Calculated properties

When MoN2Nb (space group R-3m, no. 166) is calculated with PET-OMat-S (machine-learned potential), the atomic volume is 10.6 Å3/atom.